DFT results

Within HSE03, a neutral S vacancy (site 1 of 3) in a sheet of Bi5SbS3Te6 (30-atom cell) (remark: doubtful: the cells may differ in a second way, such as a distortion that only some of them made, so their differences needn't come from the stated change) is found to have a CBM depth below vacuum of 4.13 eV. Within r2SCAN+D3(BJ), HfSn4S9Se (space group No. 8) is found to have a lattice parameter a of 22.48 angstrom, a lattice constant b of 3.666 angstrom, a c of 8.772 angstrom, a volumetric mass density of 4.849 g cm⁻³, a mean nearest-neighbour distance of 2.564 angstrom and a β (conventional cell) of 104.7 °. Within DFT (PBEsol), strontium replacing tantalum (SrTa) in TaSi2 (space group No. 153) (1 in 9) is found to have a density of states N(E) averaged over approximately E_F ± 0.4 eV of 0.281 states/eV per atom. Within GAM, InGaSe2 (space group No. 123) (remark: doubtful) is found to have a mixing enthalpy with respect to Fm-3m InSe and Fm-3m GaSe of 3.075 meV atom⁻¹. Within DFT (PBEsol), the (101) surface of MgSc5Ir4 (space group P4/mmm) (12.3 Å film) is found to have a vacuum work function of 3.80 eV. Within DFT (PBEsol), zinc replacing molybdenum (ZnMo) (site 1 of 2) in MoN (space group No. 159) (1 in 24) is found to have a substitutional energy of 1.96 eV. Within r2SCAN meta-GGA, platinum replacing vanadium (Pt_V) in TaV2 Laves phase (space group No. 227) (1 in 16) is found to have a lattice parameter a of 7.115 angstrom, an average bond length at the dopant site (6 nearest neighbors) of 2.559 angstrom and a change in cell volume per atom of 0.545 %. Within r2SCAN+SOC, a neutral copper-on-gold antisite (CuAu) in AuCu7 (space group No. 225) (32-atom cell, Cu-rich) is found to have a formation enthalpy of 0.06 eV. Within HSE06+D3(BJ), lead replacing indium (PbIn) (site 1 of 4) in In4Ga4Se7Te (space group No. 6) (1 in 8) is found to have a computed largest energy gap near the Fermi level of 0.260 eV and a computed energy gap between occupied and unoccupied states of 0.000 eV. Lutetium replacing palladium (Lu_Pd) in VPd3 (space group No. 221) (1 in 24) was studied in PBEsol+DMFT, where its largest lasting magnetic moment of any d shell in the paramagnetic regime equals 2.004 μ_B and its largest instantaneous d-shell magnetic moment equals 2.586 μ_B. Within r2SCAN meta-GGA, a neutral Co vacancy (next to 7 Si) in Ru3Co5Si8 (space group R3) (32-atom cell) is found to have a mean radial displacement of the defect's first coordination shell (positive outward) of -0.055 angstrom and a max. displacement of host atoms of 0.164 angstrom. Within DFT-LDA, the (10-10) surface of Hf3IrAu2Al3 (space group P-62m) (11.6 Å film) is found to have a density of states N(E) averaged over approximately E_F ± 0.2 eV of 0.537 states/eV per atom.